DFT results

Compound; System; Theory; Remark; Energy of the transition state less that on the clean surface, both relative to the gas [eV]
Si3H8* dissociation to SiH3SiH2* and SiH3* on the Si-terminated Mo3Si(110) surface at a precoverage of 14.8 F nm⁻²; simulation cell of 1.35 nm² in the surface plane; r2SCAN+rVV10//rev-vdW-DF2; "the same calculation in rev-vdW-DF2 missed its lab check on clean surfaces' barriers; the layer has a lower arrangement that the search missed; the surface itself rearranges; counts from the reactant's rearranged layer; the top may be too high, as its layer is in a higher form than the reactant's; may include a further rebuilding of the surface; the barrier may be too low, as DFT didn't follow the whole path; an earlier saddle may be higher; it binds differently on the clean surface"; 4.35